Calculated properties

With rVV10, we obtain for C23H11F5O2S2 in P-1, #2 (at 1 GPa) a longest C–X distance (X = first-shell neighbor) of 1.528 Å and a relative change in volume ΔV/V0 of -5.475 %.